Sr4ZnO5 (P2_1) | r²SCAN | formation energy from the elements: -2.68 eV per atom
bismuth(III) oxide (Cmcm) | r²SCAN | formation energy from the elements: -1.09 eV per atom; vs expt.: Bi2O3 (P21/c): formation enthalpy -138 kcal/mol (298 K)
MnInO(AsO4) (Pnma) | r2SCAN+U+rVV10 | formation energy from the elements: -1.78 eV per atom
CaZr5C3 (C2/m) | r²SCAN | formation energy from the elements: -0.67 eV per atom
PdOsS3 (P2_1/c) | r2SCAN+rVV10 | formation energy from the elements: -0.30 eV per atom
LiO3 (Imm2) | r²SCAN | formation energy from the elements: -0.66 eV per atom
YCoB2O6 (P2_12_12_1) | r2SCAN+U | formation energy from the elements: -2.68 eV per atom
Ti4Ta7Mn (P4_2/mmc) | r²SCAN | formation energy from the elements: 0.06 eV per atom
Gd2Ni2O5 (Pbam) | r2SCAN+U | formation energy from the elements: -2.54 eV per atom
Au2GaSi2 (P-3m1) | r²SCAN | formation energy from the elements: 0.03 eV per atom
In2TeSe5 (P1) | r2SCAN+rVV10 | formation energy from the elements: -0.39 eV per atom
C5H5N3S3 (C2/c) | HSE06+D3 | formation energy from the elements: 0.01 eV per atom
tetragonal SrC2 (I4/mmm) | r²SCAN | formation energy from the elements: -0.14 eV per atom; vs expt.: formation enthalpy -18 kcal/mol (298 K)
Mg3GeO5 (P6_3/mmc) | r²SCAN | formation energy from the elements: -2.37 eV per atom
CdAlGeAs3 (P-4) | r2SCAN+rVV10 | formation energy from the elements: -0.28 eV per atom
HgAs2 (P-3m1) | r2SCAN+rVV10 | formation energy from the elements: 0.04 eV per atom
Ti6Sn5 (P63/mmc) | r²SCAN | formation energy from the elements: -0.40 eV per atom
PdGa2O5 (C2/m) | r²SCAN | formation energy from the elements: -1.46 eV per atom
Fe3Co2Si2 (P-4m2) | r²SCAN | formation energy from the elements: -0.21 eV per atom
MgAl2TiO6 (Pna2_1) | r²SCAN | formation energy from the elements: -3.25 eV per atom
Sr2FeH6 (Fm-3m) | r²SCAN | formation energy from the elements: -0.58 eV per atom
BaInReO6 (P-6c2) | r2SCANh | formation energy from the elements: -2.09 eV per atom
BiPaPuO6 (C2/m) | HSE06 | formation energy from the elements: -2.95 eV per atom
PbSi6 (P-3m1) | r²SCAN | formation energy from the elements: 0.02 eV per atom
Rh2SiSe5 (R-3m) | r2SCAN+rVV10 | formation energy from the elements: -0.36 eV per atom
In2GeSe2 (P21/m) | r2SCAN+rVV10 | formation energy from the elements: -0.47 eV per atom
Ga4Si (C2/m) | r²SCAN | formation energy from the elements: 0.07 eV per atom
AuScGeO5 (P-1) | r²SCAN | formation energy from the elements: -1.91 eV per atom
BiSbSe4 (P-1) | r2SCAN+rVV10 | formation energy from the elements: -0.29 eV per atom
YNb3C3 (R3m) | r²SCAN | formation energy from the elements: -0.57 eV per atom
NbCo2As3 (Pmn2_1) | r2SCAN+rVV10 | formation energy from the elements: -0.41 eV per atom
Au2Ge (Pmma), non-spin-polarized | r²SCAN | formation energy from the elements: 0.05 eV per atom